Computed values

amorphous InGaZnO_x (In/Ga/Zn molar ratio 3/2/1), In atom (bonded to 5 O at 2.02 to 2.44 Å), quenched, defect-free, sample ID 4 | LAK on r2SCAN geometries (remark: such values missed their lab check, which had only other elements; a learned potential made the glass) | ¹¹⁵In nuclear quadrupole coupling constant (C_Q) -132 MHz
chlorinated monoclinic-phase HfO2(-111), 2.3 nm⁻² terminal Cl plus 6.9 nm⁻² bridging Cl, one impact of a neutral 15 eV Ar atom, incident along the normal, aimed at a point 0.1 Å from the highest atom, which is Cl, on a line that passes 0.07 Å from Cl 2.1 Å above the top and 0.70 Å from Hf 0.2 Å below the top, slab at 0 K, depths below the host's highest atom, negative above it | r2SCAN molecular dynamics (remark: the total energy wasn't well conserved; one trajectory, not a mean) | potential energy change at 98.8 fs 9.41 eV | potential energy change at 133.9 fs 8.28 eV | potential energy change at 166.9 fs 7.17 eV | potential energy change at 208.9 fs 7.52 eV | potential energy change at 292.9 fs 6.49 eV
an extra Co atom in amorphous sp²-bonded BN, charge 0, mean over cells' lowest sites | DD-PBE0 on r2SCAN geometries (remark: not checked against measurements; the glass is a bond-switching model; the glass settled further in some cells; charge or spin leaves the guest in some cells; an electronic state is unsure) | solution energy relative to a free Co atom -2.07 eV
diamond cubic Si (space group Fd-3m, No. 227), defect pair of Se at a substitutional site and N at a substitutional site (Se_Si–N_Si), charge 0, spin 1/2, about C3v symmetry, nucleus: Si with 3 Si at 2.33 to 2.35 Å and 1 Se at 2.42 Å, with the most spin, mean of 3 alike | PBEsol on HSE06 geometries (remark: the cell is far too small for this state; sensitive to the k-mesh; the isotropic part lacks core polarization) | isotropic part of the ²⁹Si hyperfine tensor -9.01 MHz | axial spin-dipolar term b of the ²⁹Si A-tensor (A∥ = a_iso + 2b) -4.95 MHz
the reaction HCl* → Cl* + H* on Si-terminated IrSi(011) (axes b < a < c) precovered with 10.2 P per nm², 1.57 nm² cell | harmonic transition-state theory on RPBE//rev-vdW-DF2 (remark: the surface itself rearranges) | log10 k_f(200 °C) in s⁻¹ 5.4 | log10 k_f(300 °C) in s⁻¹ 6.6 | log10 k_f(400 °C) in s⁻¹ 7.4 | log10 γ at 300 °C, γ = reaction probability per gas-surface collision -8.4
InP (space group F-43m, No. 216), In vacancy sitting at the P core of the perfect 60° dislocation, Burgers vector 1/2⟨110⟩, line along ⟨110⟩, glide plane (111), core structure: glide set, with a 5/7 ring and a single period, one defect per 16.7 Å of line | HSE06 on r2SCAN geometries (remark: the same calculation in r2SCAN missed its lab check in Si; the core shifts or is rebuilt, so it depends on the defects' spacing; includes the potential of a charged line, which depends on the cell; a neighbour fills the vacancy at the core or in the bulk) | defect–dislocation binding energy at E_F = E_V + 0.81 eV, positive for attraction 2.01 eV | defect–dislocation binding energy at E_F = E_V + 1.2 eV, positive for attraction 1.90 eV
rhombohedral BaO3Ti, Ti-site Pt (Pt_Ti) | DD-RSH-CAM (remark: the carriers may be the host's own; a charge may not be stable; a further charge may be stable) | highest stable charge q 4 e
HfSiO4 (space group I41/amd), N on O's site next to N on O's site, charge +1, spin 1/2, about C1 symmetry, nucleus: O with 1 Si at 1.62 Å and 2 Hf at 2.07 to 2.40 Å, 2.62 Å from the atom with the most spin | r2SCAN on HSE06 geometries (remark: a lower, rearranged state exists; in a test radical the isotropic part was over 25% off the all-electron value) | isotropic ¹⁷O HFCC -1.69 MHz | ¹⁷O dipolar hyperfine coupling T (A∥ = a_iso + 2T) -5.50 MHz
SiTi (space group Pnma, No. 62), Si-site Cr (Cr_Si), chemical potentials bounded by the elemental phases or spontaneous vacancy formation, competing compounds not considered | PBEsol on r2SCAN geometries (remark: not checked against measurements) | defect formation energy of dissolved Cr, Ti-rich chemical potentials, bulk Cr reference 0.89 eV | defect formation energy of dissolved Cr, Si-rich chemical potentials, bulk Cr reference 2.60 eV
α-cristobalite SiO2(101) with 4.9 NH2 per nm², band of the Si-N stretch of NH2 bonded to Si (one mode per cell) at the reacting site before the step N-H* + SiMe3(NMe2) → N-SiMe3* + HNMe2, 1.6 nm² cell | r2SCAN+rVV10 (remark: not checked against measurements; one of several forms of this termination) | IR intensity per cell with the field normal to the surface 54 km/mol
pristine Al(111) slab, band of the rock of CH3 bonded to N (the 2nd highest in wavenumber of 3 such; one mode per cell) at the reacting site after the step SiMe3* → SiMe2* + Me* (earlier: SiMe3(NMe2) dissociates at its bond to NMe2), cell covering 1.1 square nanometres | PBEsol (remark: such values missed their lab check in r2SCAN+rVV10; the product may have lower forms) | harmonic vibrational frequency 1113 cm^-1
NiSi (space group Pnma, No. 62), pair formed by an off-center O_Ni substitutional defect and an interstitial H atom, MnP structure type, 96 lattice sites, pair separation 4.38 Å, no common host nearest neighbours, H with 3 Ni and 2 Si nearest neighbours, O with 3 Si nearest neighbours | RPBE on rescaled r2SCAN geometries (remark: not checked against measurements; may include binding to the vacancy beside O) | E_b (positive if bound) 0.022 eV
β-N4Si3, Si-site Bi (Bi_Si), charge -2, spin 1/2, about Cs symmetry, nucleus: N with 2 Si at 1.66 to 1.67 Å and 1 Bi at 2.39 Å, 2.39 Å from the atom with the most spin, mean of 2 alike | r2SCAN on HSE06 geometries (remark: in a test radical the isotropic part was over 25% off the all-electron value) | ¹⁴N isotropic hyperfine coupling constant 29.4 MHz | dipolar hyperfine coupling T of ¹⁴N (A∥ = A_iso + 2T) 4.45 MHz
Pt_3/θ-TaN(0001):NH (1 ML, on the next N sites), most stable configuration found, no reaction with the surface | PBEsol (remark: the same calculation in r2SCAN+rVV10 missed its lab check; rests on an intact structure that is metastable against reacting with the surface; the program warned about an electronic state; an idealized termination) | mean adsorption energy per atom relative to free atoms (positive = exothermic) 3.67 eV
beta-Ga2O3 (space group C2/m), Ca on Ga's site next to a vacancy of Ga, on the Ga site with 4 O neighbours at a mean 1.84 Å and the Ga site with 6 O neighbours at a mean 2.00 Å, net spin 1 μB at charge -1 and 0 μB at charge -2 | HSE06 + one-dimensional multiphonon theory (remark: one charge is never the lowest (negative U); the carrier changes its orbital on the way; the host also self-traps holes; from an extrapolated curve; near or past the s-wave limit, so it only shows fast capture; such values missed their lab check badly, and real capture can be far faster) | direct NMP hole capture cross section, 300 K, charge state -2 4.7e-13 cm² | direct NMP hole capture cross section, 150 K, charge state -2 4.2e-13 cm² | direct NMP hole capture cross section, 450 K, charge state -2 5.5e-13 cm² | C_p (300 K, direct multiphonon capture, defect charge q = -2 before capture) 2.9e-06 cm³/s | thermal activation energy of σ_p near 300 K, hole capture by the defect in charge state -2 0.01 eV
Rh atom inserted into amorphous Nb2O5, net charge +3, Fermi energy at midgap, cell average over ground-state sites | r2SCAN+rVV10 on r2SCAN geometries (remark: not checked against measurements; a learned potential made the glass) | formation energy in the Rh-rich limit (bulk Rh reference) -0.45 eV | solution energy relative to a free Rh atom -6.24 eV
2H-AlN, defect pair of the N vacancy and Al-site Hf (V_N–Hf_Al), charge -1, spin 1/2, about C1 symmetry, nucleus: N with 4 Al at 1.87 to 1.96 Å, 3.53 Å from the atom with the most spin, mean of 2 alike | DD-PBE0 on HSE06 geometries | ¹⁴N isotropic hyperfine coupling constant 24.6 MHz | dipolar hyperfine coupling T of ¹⁴N (A∥ = A_iso + 2T) 2.56 MHz | ¹⁴N NQCC -0.23 MHz | N↑ − N↓ in the atom's Voronoi cell 0.061 electrons
reaction Al(Me-amd)* → Al* + Me-amd* on Al/Cu-terminated θ-CuAl2(101), Me-amd: N,N'-dimethylacetamidinate | rev-vdW-DF2 | d(Al–N) at the transition state for the bond being cleaved 2.39 Å | imaginary frequency of the transition state (magnitude, rigid slab) 75 cm^-1 | Bader charge on the adsorbate in the transition state (net) -0.61 e | ΔZPE‡ (forward) -0.02 eV
hexagonal GeO2, defect pair of Ge-site Y and O-site F (Y_Ge–F_O), charge +1, spin 1/2, about C1 symmetry, nucleus: F with 1 Ge at 1.82 Å and 1 Y at 2.19 Å, part of the defect, 2.94 Å from the atom with the most spin | HSE06 | N↑ − N↓ in the atom's Voronoi cell -0.001 electrons
3C-GaP, Ga-site Sb (Sb_Ga), spin magnetic moments of 0 and 1 μB in charge states 0 and -1, respectively | HSE06 | mass-weighted structural difference ΔQ = (Σ m_i ΔR_i²)^½ between charge states 0 and -1 4.68 amu^½ Å | largest shift in atomic position between the relaxed 0 and -1 charge states 0.38 Å
solid Ir(C9H15O2)3 (C9H15O2 has SMILES CCCCC(C(C)=O)=C(C)[O-]), molecular crystal, P-1 symmetry, primitive-cell Z = 2, hypothetical structure with the Co analogue as template | PBE0-D4//rev-vdW-DF2 (remark: the same calculation in rev-vdW-DF2 missed its lab check on differences between like compounds) | electronic sublimation energy (no vibrational corrections) 169.9 kJ/mol | enthalpy of sublimation at 298 K, estimated as the static sublimation energy minus 2RT 164.9 kJ/mol | D4 contribution to ΔE_sub (static) 210.6 kJ/mol
clean rutile TiO2(110) surface, reaction Ti* + Hdmae(g) → Ti(dmae)* + H* (on O) (dmae = 2-dimethylaminoethoxide) at a top Ti atom (originally bonded to 5 O), simulation cell with a 1.15 nm² cross-section parallel to the surface | HSE06-D3(BJ)//r2SCAN+rVV10 (remark: not checked against measurements; sensitive to the slab's thickness) | reaction energy of the ligand uptake step -2.29 eV
amorphous InGaZnO4 with 6.9 × 10¹⁴ OH groups/cm², reaction O-H* + AlEt3 → O-AlEt2* + C2H6 (first ligand exchange), calculated in a cell of 1.16 square nanometers | rev-vdW-DF2//r2SCAN+rVV10 (remark: not checked against measurements; one patch of a glass that a learned potential made) | reactant adsorption energy (negative if bound) -1.79 eV | reaction energy from separated reactants to separated products -3.04 eV | ΔE (separated reactants → adsorbed products, before desorption) -3.39 eV | desorption energy of the gas-phase product 0.35 eV
tetragonal rutile O2Sn, defect pair of O-site N and O-site F (N_O–F_O), charge +1, spin 1/2, about C2v symmetry, nucleus: O with 3 Sn at 2.07 Å, 2.94 Å from the atom with the most spin, mean of 4 alike | r2SCAN on HSE06 geometries (remark: in a test radical the isotropic part was over 25% off the all-electron value) | isotropic ¹⁷O HFCC -0.36 MHz | ¹⁷O dipolar hyperfine coupling T (A∥ = a_iso + 2T) -1.92 MHz
aqueous conversion of [TiO(H3SiO4)2(OH)2]²⁻ (distorted square pyramidal, singlet, ligand bound by 2 O, protonated at O ×6) to [Ti(H3SiO4)2(OH)4]²⁻ (octahedral, singlet, ligand bound by 2 O, protonated at O ×6), balanced by liquid water; ligand, in any protonation state: silicate | r2SCAN-D4/SMD//B3LYP-D4 with no outer waters (remark: not checked against measurements) | standard ΔG at 25 °C 3.3 kJ/mol
HfF4 (100) surface, reaction Hf(THF)2* + 4 F* → Hf vacancy + HfF4(THF)2(g) at a top Hf atom (originally bonded to 6 F), simulation cell with a 1.52 nm² cross-section parallel to the surface | ωB97M-V//r2SCAN+rVV10 (remark: not checked against measurements) | E_des of the etch product 4.53 eV
amorphous GaZnO_x (Ga/Zn = 1/5), Zn atom (bonded to 4 O at 1.94 to 2.06 Å) (the higher in coupling of 2 such), quenched, defect-free, sample ID 3 | r2SCAN with semicore states (remark: such values missed their lab check; a learned potential made the glass) | nuclear quadrupole coupling constant C_Q of ⁶⁷Zn 20.7 MHz
niobium in place of an molybdenum atom in amorphous MoN, unweighted average over sites | r²SCAN (remark: not checked against measurements; a learned potential made the glass; sites were chosen for an easy hop of the host's atom) | barrier to jump into a neighbouring Mo vacancy 0.92 eV
Ge(100)-p(2×2) (clean, buckled dimers), O atom (bonded to H and C) of intact adsorbed EtCOOH, surface concentration Γ = 0.78 nm⁻² | HSE06 ΔSCF on r2SCAN+rVV10 geometries (remark: not checked against measurements; less sure, as electrons probably drifted into a level that the hole pulls down) | core-level O 1s binding-energy shift (relative to O bonded to H and C in gaseous EtCOOH) -1.24 eV
orthorhombic antipolar Hf0.5Zr0.5O2 (space group No. 61, Pbca) containing scandium on 9.38% and phosphorus on 9.38% of its cation sites, zero stress, one Hf13Zr13Sc3P3O64 special quasirandom structure (SQS) | r2SCAN+rVV10 (remark: not checked against measurements) | smallest pseudocubic lattice constant 4.976 Å | pseudocubic lattice parameter b_pc, with a_pc ≤ b_pc ≤ c_pc 5.083 Å | max(a_pc, b_pc, c_pc) 5.233 Å
[Y(NH2O)(H2O)6]2+ in water, distorted dodecahedral, singlet, ligand bound by 1 O on N and 1 amine N; ligand, in any protonation state: hydroxylamine | ωB97M-V/SMD//B3LYP-D4 with no outer waters | partial charge on Y from IAO population analysis 1.43 e | IAO charge on the NH2O ligand -0.45 e | mean IAO charge of the aqua ligands 0.17 e | maximum hydrogen IAO charge 0.435 e
Zn and Hf co-doped wurtzite AlN (16.7% and 16.7% of cation sites, respectively), ε = +2% (biaxial), (0001) film, Al32Zn8Hf8N48 SQS supercell, collective wurtzite-to-wurtzite inversion via the layered-hexagonal geometry | r2SCAN+rVV10 | average displacement of the anions with respect to the cations 1.033 Å | path-averaged dynamical charge of the anion -3.03 e